First-principles data

With HSE06, we obtain for the (110) facet of HfN5NbZr3 (I4mm) (film 9.0 angstroms in thickness) (remark: doubtful: it includes the strain energy of another functional's geometry) a specific surface energy of 1.43 J/m^2.

With PBEsol, we obtain for the (10-11) surface of Pt4Ag (R-3m) (7.2 Å film) a specific surface energy of 2.01 J/m^2.